compound & space group & case & functional & result \\
\hline
Fe$_2$CoPt$_3$ & P4/mmm & - & r2SCAN & cell length a 2.706 Å; c 22.46 Å \\
Sc4Ru7Ge6 & Im-3m & As substituting for Ge, 1 in 12 & PBEsol & density of electronic states g(E) within roughly 0.4 eV on either side of the Fermi level 0.728 states/eV per atom \\
In$_2$Ga$_3$N$_3$As$_2$ & Cm & (010)-oriented surface, t$_{film}$ = 5.4 Å & HISS & electron affinity 4.1 eV \\
ScSe2 & C2/m & (001) surface, 20.9 Å film & PBEsol & ionization potential 5.0 eV \\